K2InCl5 (space group C2) by CAM-B3LYP+SOC => computed E$_{g}$ 7.9 eV